DFT results

With optB88-vdW on rev-vdW-DF2 geometries, we obtain for an ordered monolayer of the phosphonic acid C12H27O3P (R-PO(OH)2 → RPO3H* + ½ H2, R = dodecyl) on bare Mo(110) surface (grafting density 4.09 molecules/nm², 2 per simulation cell) (remark: not checked against measurements; noisy by about 0.05 eV) a WF of the uncoated surface of 4.86 eV.